Calculations on an Al substitutional on Ga next to an In substitutional on Ga in gallium nitride (GaN) (charge 0, atom: Al with 4 N at 1.87 to 1.90 Å, part of the defect) with HSE06 ΔSCF on r²SCAN geometries (remark: such values missed their lab check, which had only other elements) yield an Al 2p core-level binding energy shift relative to substitutional Al on the Ga site in charge state 0 of -0.06 eV.

Calculations on an Al atom (bonded to 4 O at 1.72 to 1.90 Å; 3.2 Å from the defect's centre; 5.9 Å into the amorphous Al2O3 from the other interface) at an O vacancy (charge +2; 6.7 Å into the amorphous Al2O3 from the interface) in a stack of Al2O3 on (001)-oriented Si with HSE06 ΔSCF (remark: atoms' shifts narrowly missed their lab check; one small model of the interface; includes a wider rearrangement of the stack; atoms move off their sites; the frozen core made Al's shifts 12% off in test molecules) yield an aluminum 2p binding energy minus its average over the interior of the amorphous Al2O3 lacking the defect of 0.87 eV.

Calculations on an Al atom (bonded to 5 O at 1.76 to 1.95 Å; 2.2 Å from the defect's centre; 0.9 Å into the amorphous Al2O3 from the interface) at an O vacancy with added H (charge +3; 1.2 Å into the amorphous HfO2 from the interface) in a stack of amorphous HfO2 on amorphous Al2O3 with PBEsol ΔSCF on HSE06 geometries (remark: atoms' shifts narrowly missed their lab check; one small model of the interface; includes a wider rearrangement of the stack; atoms move off their sites; the passivant doesn't stay bonded at the defect; the frozen core made Al's shifts 12% off in test molecules) yield an aluminum 2p binding energy minus its average over the interior of the amorphous Al2O3 lacking the defect of 0.36 eV, an Al 2p binding energy shift due to initial-state effects, relative to the line averaged over the interior of the amorphous Al2O3 before the defect is introduced of 0.52 eV and a final-state relaxation component of the aluminum 2p photoemission shift from the average line inside the amorphous Al2O3 before the defect is introduced of -0.16 eV.

With r²SCAN ΔSCF, we obtain for an Al substitutional on Ga next to a Li substitutional on Ga in β-Ga2O3 [C2/m] (charge -2, on the Ga site with 6 O at 1.94 to 2.07 Å, atom: Al with 6 O at 1.80 to 2.09 Å, part of the defect) (remark: such values missed their lab check, which had only other elements) an Al 2p core-level binding energy shift relative to substitutional Al on the Ga site in charge state 0 of -1.04 eV, an initial-state component of the Al 2p XPS chemical shift, referenced to aluminum substituting for gallium in the 0 charge state of -1.05 eV and a final-state contribution to the Al 2p core-level shift relative to Al on the Ga site in charge state 0 of 0.01 eV.

Calculations on an Al atom (bonded to 4 O at 1.75 to 1.91 Å and 1 F at 1.81 Å; bonded to the added F; 3.0 Å into the amorphous Al2O3 from the electrode's outer plane) at F on O's site (1.8 Å into the amorphous Al2O3 from the electrode's outer plane) in a stack of amorphous Al2O3 between W(110) electrodes with 6.2 more O per nm² with LAK ΔSCF on r²SCAN geometries (remark: atoms' shifts narrowly missed their lab check; one small model of the interface; the stack has a lower, rebuilt form; includes a wider rearrangement of the stack; atoms move off their sites; the shift's zero is unsure by a few tenths of an eV; the frozen core made Al's shifts 12% off in test molecules) yield a ΔBE(Al 2p) vs. the defect-free a-Al2O3 average at 3–5.5 Å from the metal of -0.46 eV.

Calculations on Ca on Al's site next to a vacancy of N in wurtzite AlN [P63mc] (charge -2, atom: Al with 3 N at 1.92 to 1.98 Å, 1.9 Å from the defect) with PBEsol ΔSCF on r²SCAN geometries (remark: such values missed their lab check, which had only other elements) yield an Al 2p core-level shift relative to the perfect crystal of -1.55 eV.

Calculations on an Al atom (bonded to 4 O at 1.73 to 1.79 Å; 2.3 Å from the defect's centre; 3.4 Å into the amorphous Al2O3 from the interface) at an O vacancy with added H (charge +3; 3.4 Å into the amorphous Al2O3 from the interface) in a stack of amorphous InGaZnO4 capped with amorphous Al2O3 with HSE06 ΔSCF (remark: atoms' shifts narrowly missed their lab check; one small model of the interface; includes a wider rearrangement of the stack; atoms move off their sites; the passivant doesn't stay bonded at the defect; the frozen core made Al's shifts 12% off in test molecules) yield an aluminum 2p binding energy minus its average over the interior of the amorphous Al2O3 lacking the defect of 0.34 eV.

Calculations on a Mg substitutional on Al next to the O vacancy in rhombohedral AlLaO3 [R-3c] (charge -1, atom: Al with 5 O at 1.91 Å, 1.9 Å from the defect) with r²SCAN ΔSCF (remark: such values missed their lab check, which had only other elements) yield an Al 2p core-level shift relative to the perfect crystal of -0.67 eV, an initial-state component of the aluminum 2p XPS chemical shift, referenced to the defect-free host of -0.11 eV and a ΔEB(Al 2p) due to final-state effects (vs. the pristine host) of -0.56 eV.

With HSE06 ΔSCF, we obtain for an Al atom (bonded to 1 F at 1.74 Å and 4 O at 1.82 to 1.89 Å; bonded to the added F; 2.4 Å into the amorphous Al2O3 from the interface) at an As dangling bond (backed by two Ga and one In) with added F (charge 0; 0.3 Å into the amorphous Al2O3 from the interface) in a stack of Al2O3/In0.5Ga0.5As(110) stack (remark: atoms' shifts narrowly missed their lab check; one small model of the interface; the alloy is an ordered stand-in; the passivant doesn't stay bonded at the defect; the defect has rebonded away from its first site; the frozen core made Al's shifts 12% off in test molecules) an Al 2p core-level shift relative to the same atom in the defect-free structure of -0.56 eV.

Calculations on C on O's site next to La on Al's site in α-Al2O3 [R-3c] (charge 0, atom: Al with 4 O at 1.76 to 2.19 Å and 1 C at 1.91 Å, 1.9 Å from the defect) with HSE06 ΔSCF on r²SCAN geometries (remark: such values missed their lab check, which had only other elements) yield an Al 2p core-level shift relative to the perfect crystal of -0.81 eV.

Calculations on Al on Si's site next to interstitial C in 4H-SiC [P63mc] (4H polytype, charge +3, on the Si site with 4 C at 1.88 to 1.89 Å, atom: Al with 5 C at 1.87 to 2.13 Å and 2 Si at 2.49 Å, part of the defect) with HSE06 ΔSCF on r²SCAN geometries (remark: such values missed their lab check, which had only other elements) yield an Al 2p core-level binding energy shift relative to substitutional Al on the Si site in charge state -1 of 2.95 eV.

Calculations on an Al atom (bonded to 4 O at 1.72 to 2.08 Å; 1.8 Å from the defect's centre; 1.6 Å into the amorphous Al2O3 from the interface) at an O vacancy (charge 0; 2.0 Å into the amorphous Al2O3 from the interface) in a stack of amorphous Al2O3 capped with amorphous ZrO2 with PBEsol ΔSCF on HSE06 geometries (remark: atoms' shifts narrowly missed their lab check; one small model of the interface; the frozen core made Al's shifts 12% off in test molecules) yield an Al 2p core-level shift relative to the same atom in the defect-free structure of -0.68 eV, an initial-state term of ΔEB(Al 2p) relative to the same atom in the defect-free model of -0.24 eV and a screening part of the defect-induced Al 2p core-level shift (same atom, with vs. without the defect) of -0.44 eV.

Calculations on an Al substitutional on In next to a Hf substitutional on In in bixbyite In2O3 (charge +1, on the In site with 6 O at 2.18 Å and the In site with 6 O at 2.13 to 2.23 Å, atom: Al with 6 O at 1.97 to 2.05 Å, part of the defect) with PBEsol ΔSCF on r²SCAN geometries (remark: such values missed their lab check, which had only other elements) yield an Al 2p core-level binding energy shift relative to substitutional Al on the In site in charge state 0 of 0.34 eV.

With HSE06 ΔSCF, we obtain for an Al atom (bonded to 4 N at 1.88 to 1.91 Å; 4.5 Å from the defect's centre; 5.8 Å into the Al0.25Ga0.75N from the interface at the metal face (0001) of Al0.25Ga0.75N) at interstitial H (charge +1; 3.9 Å into the Al0.25Ga0.75N from the interface at the metal face (0001) of Al0.25Ga0.75N) in a stack of Si3N4 on the polar faces of Al0.25Ga0.75N (remark: atoms' shifts narrowly missed their lab check; one small model of the interface; the frozen core made Al's shifts 12% off in test molecules) an EB(Al 2p) − ⟨EB⟩(Al 2p inside defect-free Al0.25Ga0.75N) of 0.26 eV.

With r²SCAN ΔSCF on HSE06 geometries, we obtain for an Al atom (bonded to 4 O at 1.68 to 1.82 Å; 2.3 Å from the defect's centre; 1.1 Å into the amorphous Al2O3 from the interface) at an O vacancy with added H (charge +3; 0.6 Å into the amorphous Al2O3 from the interface) in a stack of amorphous Al2O3 on amorphous SiO2 (remark: atoms' shifts narrowly missed their lab check; one small model of the interface; includes a wider rearrangement of the stack; atoms move off their sites; the passivant doesn't stay bonded at the defect; the frozen core made Al's shifts 12% off in test molecules) an aluminum 2p binding energy minus its average over the interior of the amorphous Al2O3 lacking the defect of 2.29 eV.

With PBEsol ΔSCF on r²SCAN geometries, we obtain for an Al substitutional on La next to a Hf substitutional on La in hexagonal La2O3 [P-3m1] (charge +1, atom: Al with 4 O at 1.77 to 1.81 Å, part of the defect) (remark: such values missed their lab check, which had only other elements) an Al 2p core-level binding energy shift relative to substitutional Al on the La site in charge state 0 of 0.02 eV.